DFT results

Within PBEsol, ordered In$_{0.75}$Al$_{0.25}$As$_{0.5}$Sb$_{0.5}$ (Pmm2) is found to have a lowest optical phonon at the zone centre (negative if imaginary) of 34.37 cm⁻¹.
In$_{2}$B$_{3}$As$_{2}$Sb$_{3}$ (Imm2) was studied in PBEsol, where its formation energy equals 0.34 eV per atom.
ordered ZrSi$_{0.75}$Ge$_{1.25}$ (Cm) was studied in PBEsol, where its bulk modulus equals 125 GPa.
Within revTPSS, KScZr$_{2}$O$_{6}$ (Imm2) is found to have a computed smallest direct gap of 3.942 eV.
Within WC, Al$_{3}$CuNi$_{2}$ (Imma) is found to have a density of states within about 0.4 eV of the Fermi level of 0.391 states/eV per atom.
Within CAM-B3LYP, Li$_{2}$NaInCl$_{6}$ (R3) is found to have a volume of 22.4 Å³ per atom.
Within PBEsol, ordered Sc$_{0.75}$In$_{0.25}$N (C2/m) is found to have a computed band gap of 0.94 eV.
Mg$_{2}$Sc$_{2}$Cu (I4/mmm) was studied in LDA, where its lowest optical phonon at the zone centre (negative if imaginary) equals 104.4 cm⁻¹.
Within r2SCAN, InAl3AsSb3 (Cm) is found to have a hole mass (harmonic mean over directions) of 0.177 m_e.
Ca$_{2}$Co$_{4}$B$_{4}$ON (Cmmm) (+2.4% uniaxial strain along [100]) was studied in PBEsol+DMFT, where its largest lasting moment of a d shell in the paramagnet equals 0.185 μB, its largest instantaneous moment of a d shell equals 1.407 μB and its mass enhancement of the quasiparticles equals 1.447.
MgScCu$_{4}$ (F-43m) was studied in r2SCAN, where its phonon-limited resistivity at 300 K equals 13.4 μΩ cm.
hexagonal zirconium(II) oxide (P-62m) was studied in RPA@r2SCAN, where its formation energy equals -2.86 eV per atom.